r²SCAN+rVV10 gives trigonal Nb2PTe2 [P-3m1, #164] a magnetic moment of 0.00 μB per atom.

DFT (r2SCAN) predicts that rhombohedral Sc3HfC2 [R-3m, #166] has a magnetic moment of 0.00 μB per atom.

DFT (r2SCAN) gives orthorhombic Tl2TeO3 [Pmn21, #31] a magnetic moment of 0.00 μB per atom.

DFT (r2SCAN) predicts that trigonal ScF3 [P-3c1, #165] has a magnetic moment of 0.00 μB per atom.